Computed values

Formula; System; Method; Remark; Activation barrier (from the adsorbed state) [eV]; Transition-state energy (relative to the separated reactants) [eV]; Reverse barrier (from the adsorbed products) [eV]; Overall barrier (largest rise from any state to a later one, desorption included) [eV]
α-cristobalite SiO2(101) with 4.9 single silanols per nm²; "reaction O-SnCl3* + H2O → O-SnCl2(OH)* + HCl (co-reactant's ligand exchange; following O-H* + SnCl4 → O-SnCl3* + HCl; the grafted Sn is bonded to one O of the surface), 1.63 nm² cell"; r2SCAN+rVV10; this method missed its lab check on barriers; 1.01; -0.07; 0.04; 1.47